Formula, Space group, Case, Method, Remark, Result, observed
Nb3Rh, Pm-3n, "+1.5% biaxial strain in the (001) plane, other dimensions held", r²SCAN-L, -, electronic density of states near the Fermi level (within about 0.2 eV) 0.742 states/eV per atom; E_strained − E_unstrained 10.99 meV atom⁻¹; mean in-plane normal stress in the tension-positive convention 6.913 GPa, -
nickel diphosphide, "P21/c, No. 14", -, DFT (LDA), -, ΔHf -0.39 eV/atom, "NiP2 (C2/c): formation enthalpy = -129.3 kJ/mol (298 K, relative to white phosphorus)"
Ti3NbRu4, P4/mmm, -, DFT-HSE06, -, electronic density of states near the Fermi level (within about 0.2 eV) 0.252 states/eV per atom, -
CoNbSi, "F-43m, No. 216", "+4.5% uniaxial strain along [111], other dimensions held", DFT-PBEsol, -, lowest q = 0 optical phonon frequency ν_opt (minus sign if imaginary) 255.7 1/cm, -
Sc3SiC, "Pm-3m, No. 221", -, AM05, -, electronic density of states near the Fermi level (within about 0.2 eV) 0.451 states/eV per atom, -
La4O, Pm-3m, -2.4% biaxial strain in the (110) plane, DFT-HSE06, -, lowest q = 0 optical phonon frequency ν_opt (minus sign if imaginary) 69.55 1/cm, -
Hf2N2S, "Immm, No. 71", -, LC-ωPBE, -, calculated VBM–CBM gap 8.28 eV, -
Al2Mg2O5, "Ima2, No. 46", -, DFT-HSE06, doubtful: it includes the strain energy of another functional's geometry, ΔHf -2.89 eV/atom, -